First-principles data

1. Cu3AgCd2Ge2S2Te6 in P1, No. 1: GGA-PBEsol energy of mixing ΔE_mix (reference states: Cu2CdGeSTe3 and Ag2CdGeSTe3, both in space group Cm) 2.412 meV per atom
2. CuAgCdGeSTe3 in P1, No. 1: WC (remark: doubtful: it includes the strain energy of another functional's geometry) energy of mixing ΔE_mix (reference states: Cu2CdGeSTe3 and Ag2CdGeSTe3, both in space group Cm) -1.087 meV per atom